Within r2SCAN, a (010) film of Ir2MnTe6 (~8 Å thick, indexed on the ordered crystal's axes, outermost Ir replaced by Nb) is found to have an electronic density of states near the Fermi level (within about 0.2 eV) of 0.439 states/eV per atom, a spin polarization near the Fermi level of 43.00 % and a largest on-site spin moment of 4.159 Bohr magnetons. Within PBEsol, AlNbO4 in P2/c is found to have a lowest ω_opt(Γ) (< 0 if imaginary) of 152.5 cm⁻¹. Within r2SCAN, a (001)-oriented CoNiSi surface in Pnma (thickness t = 3.5 Å) (remark: doubtful) is found to have a vacuum work function of 4.34 eV. MoAl5 in P6_322 was studied in r2SCAN, where its electronic density of states near the Fermi level (within about 0.4 eV) equals 0.187 states/eV per atom. Within HSE06, Pt-site Au (AuPt) (4-fold site) in Sr2RuPt3Ge4 in P-4m2 (1 in every 9 substituted) is found to have an electronic density of states near the Fermi level (within about 0.4 eV) of 0.317 states/eV per atom. Ge-site Bi (BiGe) (5-fold site) in La3Pd4Ge4 in C2/m (1 in every 12 substituted) was studied in rev-vdW-DF2 (remark: doubtful: it includes the strain energy of another functional's geometry), where its energy of substitution equals 0.94 eV. Within HSE06, a neutral H interstitial in SrCa2CuF8 in P-1 (36-atom cell, from the pure elements) (remark: doubtful: it includes the strain energy of another functional's geometry) is found to have a formation enthalpy of 0.92 eV. Within HLE17, Ba3CaTe3Se in Amm2 (remark: doubtful) is found to have an electron band mass of 0.49 m0. Experimentally, undoped SiO2 (quartz, P3121) has a band gap of 9.0 eV (approximate). Within LDA, Si-site Bi (BiSi) in quartz (SiO2) in P3_221 (1 in every 9 substituted) is found to have a calculated maximum gap around the Fermi energy of 4.225 eV and a calculated energy separation between the highest filled and lowest empty states of 0.351 eV. Within SevenNet-l3i5 (machine-learned potential), neutral interstitial H (H_i) in Sc4Sb3Se in Cmmm (32-atom supercell, elemental reference states) is found to have a formation enthalpy of 0.09 eV. Within PET-OMAD-S (machine-learned potential), SrYPt2P2 in P-3m1 is found to have a shear modulus (VRH average) of 42.72 GPa, an aggregate Young's modulus Y (VRH) of 112.4 GPa, a second-order elastic constant C11 of 197.0 GPa, a second-order elastic constant C12 of 109.5 GPa, a second-order elastic constant C13 of 63.45 GPa and a second-order elastic constant C33 of 109.5 GPa. Al-site Ge (GeAl) (next to 3 P and 1 Sb) in Ga2Al2P3Sb in P3m1 (dopant: Ge, 12.5%) was studied in PBE0 (remark: doubtful: the moment doesn't fit the electron count, so bands are partly filled on this k-mesh), where its net spin magnetisation per cell equals 0.500 Bohr magnetons and its largest on-site spin moment equals 0.042 Bohr magnetons. Within MACE-MPA-0 (machine-learned potential), a neutral Y vacancy in YTaAl in P4/nmm (24-atom cell, from the pure elements) is found to have a formation enthalpy of 3.09 eV. Within r2SCAN+SOC, the (100) surface of TaVSi in P4/nmm (15.8 Å film) is found to have a specific surface energy of 2.94 J/m2. Hf4InN in P2/m was studied in PBEsol, where its formation energy per atom equals -0.72 eV atom⁻¹. a (11-20)-oriented Sc4IrCoNi2 surface in R-3m (thickness t = 11.1 Å) was studied in MACE-MPA-0 (machine-learned potential), where its specific surface energy equals 1.35 J/m2. Within r2SCAN, Y3ScPd8Cu4 in Immm is found to have a volume of 16.5 Å^3/atom. Within HISS, a (10-10)-oriented CrPdP surface in P-62m (thickness t = 10.9 Å) (remark: doubtful: it includes the strain energy of another functional's geometry) is found to have a specific surface energy of 1.26 J/m2. a (010)-oriented LaSbP2 surface in Cm (thickness t = 7.9 Å) was studied in r2SCAN (remark: doubtful: the cells may differ in a second way, such as a distortion that only some of them made, so their differences needn't come from the stated change), where its minimum nearest-neighbour distance equals 2.398 Å. YPt2Ni3 in P6/mmm was studied in PET-OMat-S (machine-learned potential), where its volume equals 15.6 Å^3/atom. Cu3VS3Se in R3m was studied in r2SCAN, where its lattice constant a equals 7.748 Å and its c-axis lattice parameter equals 9.221 Å. S substituting for Se (site 1 of 2) in MgScSe2 in R3m (1 in 14) was studied in PBEsol, where its energy of substitution equals -0.41 eV. V2ZnHg3Ga2 in Fmmm was studied in LDA, where its formation energy per atom equals -0.06 eV atom⁻¹. HgAl4Sb4Te in Cm was studied in PBEsol, where its directionally averaged hole effective mass (harmonic mean) equals 0.171 m0.